Q: What does r2SCAN + spin-orbit coupling give for CsHSO4 (cesium bisulfate) in P21/c, #14?
A: The valence-band spin splitting is 0.00 meV, the valence-band spin-splitting coefficient α is 0.00 eV Å, the spin-splitting energy ΔE (CB) is 0.00 meV and the spin-splitting coefficient αCB is 0.00 eV Å.

Q: What does r2SCAN+rVV10 give for OsSe2Br12 in C2/m?
A: The E_form is -0.2 eV atom⁻¹.

Experimentally, Nb (Im-3m) has a bulk modulus of 170.3 GPa (bcc).
Task: estimate the r²SCAN result for Nb (niobium metal).
Answer: B0 176 GPa

Task: estimate the r²SCAN result for LaNiAgP2 in P4/nmm, #129.
Answer: La-site Vzz 2.12 ×10²¹ V/m², EFG asymmetry (La) 0.00, magnitude of CQ(La) 10.6 MHz, maximum lanthanum nuclear quadrupole resonance (NQR) frequency 2.26 MHz, Ni-site Vzz -1.35 ×10²¹ V/m² and EFG asymmetry (Ni) 0.00

Task: estimate the r2SCAN+rVV10 result for Au2SbS2 in C2/m.
Answer: B0 33 GPa

Task: estimate the r2SCAN+rVV10 result for Ba6PtP in C2/m, #12.
Answer: stiffness matrix element C44 5.3 GPa, stiffness matrix element C55 11.3 GPa, stiffness matrix element C66 6.1 GPa, stiffness matrix element C15 -2.9 GPa, stiffness matrix element C25 0.3 GPa and stiffness matrix element C35 -1.1 GPa

Task: estimate the r2SCAN+rVV10 result for Tl3PmSe3 in P21/m, #11.
Answer: n-type DOS effective mass 0.55 m_e, effective conduction band density of states (300 K) 1e+19 per cm³, energy of the next conduction band above the lowest one 0.00 eV, effective hole mass 0.50 m_e, mh* (DOS) 1.1 m_e and hole effective density of states (Nv) at 300 K 2.8e+19 per cm³

Task: estimate the r²SCAN result for IrIn2 in Fddd, #70.
Answer: D(EF) with spin-orbit interaction 0.51 per eV per atom